Computed values

C3Se2 in No. 64, at the lattice parameters of C3S2 by r2SCAN+D3(BJ) → calculated direct band gap 1.423 eV
Rn in Fm-3m, started as fcc by DD-r2SCANH → calculated direct band gap 8.275 eV
SnKCsF6 in No. 149, at the lattice parameters of CsTlSnF6 by PBEsol → calculated direct band gap 5.417 eV
TaLuO4 in No. 36 by r2SCAN → calculated direct band gap 4.290 eV
PtZnLa2O6 in No. 12 by HSE06 → calculated direct band gap 3.407 eV, m_h* (harmonic average over directions) 1.733 m0
SnMg2O4 in No. 12, +1.5% uniaxial strain parallel to [100] by RS-DDH → calculated direct band gap 5.402 eV
Li2ZnSiTe4 in P1 by HSE06 → calculated direct band gap 1.472 eV
CrCu2Se4 in No. 121 by SCAN+rVV10 → calculated direct band gap 0.475 eV
ilmenite-type SnCaO3, (0001) in-plane biaxial strain of -4.5% by HSE06 → calculated direct band gap 5.557 eV, m_h* (harmonic average over directions) 2.089 m0, mean in-plane stress (negative in compression) -15.35 GPa
SrGaSiH in P3m1, +2.4% biaxial strain in the (10-10) plane, other dimensions held by evGW0@r2SCAN → calculated direct band gap 1.741 eV
half-Heusler PtTiGe, (110) in-plane biaxial strain of +2.4% by B3PW91 → calculated direct band gap 2.718 eV
IBr3 in No. 2, at a pressure of 4 GPa by HSE06+D3 → calculated direct band gap 1.827 eV, m_h* (harmonic average over directions) 1.614 m0
NiN4H6O4 in No. 12 by revPBE0 → calculated direct band gap 4.913 eV, median ħω of optical transitions 11.71 eV
C5H4N2O3Te2 in No. 2 by LDA → calculated direct band gap 1.751 eV
SnRhTe in No. 14, at a pressure of 1.5 GPa by PBEsol (remark: doubtful: the gap is so narrow that the bands may be crossed or inverted) → calculated direct band gap 0.392 eV
HgCu2SiSTe3 in No. 8 by r2SCAN → calculated direct band gap 0.374 eV
C7H5BrTe2 in No. 4 by r2SCAN → calculated direct band gap 0.588 eV
double perovskite TaLa2LiO6, sheared by +1.2% between the [100] and [010] axes by HSE06 → calculated direct band gap 5.671 eV, E_strain 0.267 meV per atom, τ 0.551 GPa
Cu2CdSiS2Se2 in C2 by LDA → calculated direct band gap 0.531 eV
SnZrSr2O6 in No. 25 by HISS → calculated direct band gap 6.565 eV
ordered Sn0.5Si0.5O2 in No. 149, (0001) in-plane biaxial strain of -1.5% by PBEsol0 (remark: doubtful: the cell's symmetry or starting geometry may have kept it from a lower structure) → calculated direct band gap 4.409 eV
C10H8N6 in P21/c by HSE06+D3 → calculated direct band gap 4.316 eV
ordered Hf0.75Zr0.25O2 in No. 38, +3% biaxial strain parallel to (001), zero out-of-plane strain by HSE06 → calculated direct band gap 5.686 eV
RhKCs2Cl6 in No. 225, at the lattice parameters of Cs2AgRhCl6 by r2SCAN → calculated direct band gap 2.194 eV